formula  system  theory  remark  molecular adsorption energy (negative if bound) [eV]
α-cristobalite SiO₂(101) slab terminated with OCH₃ at 4.9 groups/nm²  Mo(CO)6 adsorbed, 1.63 nm² cell  ωB97M-V//r2SCAN+rVV10  not checked against measurements; a lower, reacted state exists  -0.55
bare tungsten(110)  bis(cyclopentadienyl)dihydridomolybdenum adsorbed on a full inhibitor layer of aniline (bound by aniline → C6H6N* + ½ H2; 2.7 per nm²), 1.48 nm² cell  r2SCAN+rVV10  not checked against measurements  -0.91